Calculated properties

| formula | space group | system | theory | remark | result |
|---|---|---|---|---|---|
| InGaS2 | P63mc | sheet, 1 layer | r2SCAN+D3(BJ) | doubtful | VBM depth below vacuum 6.87 eV |
| As5GaIn5Sb | P3m1, trigonal | neutral Ga vacancy (V(Ga)), supercell size: 48 atoms | PBE+D3(BJ) | - | max. atomic spin moment ms 0.071 μB |